First-principles data

Ta2V2CN (space group P-3m1); PBEsol; enthalpy of formation: -0.80 eV per atom
TaMo4 (space group R-3m); PET-OMat-S (machine-learned potential); volume per atom: 16.2 Å³ per atom
Ta2Nb (space group I4/mmm); LAK; volume per atom: 19.0 Å³ per atom
Lu3C2 (space group P-3m1), at the lattice parameters of Y3C2; r2SCAN; theoretical energy gap: 0.00 eV
Ag2CdSnSTe3 (space group Cm); r2SCAN; average bond length from Ag to its 4 closest atoms: 2.729 Å
MoSi5Sn6 (space group P3m1); MACE-MPA-0 (machine-learned potential); elastic stiffness c44: 14.20 GPa; Poisson's ratio (Hill): 0.367; polycrystalline longitudinal sound velocity: 4.392 km/s; transverse elastic wave velocity in the polycrystal: 2.013 km/s; elastic Debye temperature θD: 223.3 K
Cr3N2 (space group R-3m), uniaxial [1-100] strain of -2.4%; MACE-MPA-0 (machine-learned potential); lowest optical phonon frequency at Γ (imaginary shown as negative): 140.2 1/cm
Mg2CdZnTeSe3 (space group Pmm2); PBEsol+U; electron band mass: 0.14 m0